Simulation summary

a-InGaZnO4 model prepared by cooling at 270 K/ps, H atom (of a hydroxyl; nearest O at 0.971 and 2.07 Å; its O has Zn at 2.08 Å (which has 4 O), In at 2.22 Å (6 O), In at 2.25 Å (6 O)) at interstitial H (charge +1; as a hydroxyl; nearest metals In at 2.7 Å, Zn at 2.8 Å, In at 2.8 Å, In at 3.1 Å and In at 3.1 Å) by LAK on r²SCAN geometries (remark: such values missed their lab check, which had only other elements; a learned potential made the glass; includes a lasting rearrangement of the glass) => ²H NMR quadrupolar coupling parameter C_Q 0.279 MHz, ηQ 0.01